Computed values

beta-indium(II) selenide by rVV10 → volume per atom 31 Å^3/atom
Li2SrTiO4 (space group I-42m) by r2SCAN → hole conductivity effective mass (directional harmonic mean) 2.770 m0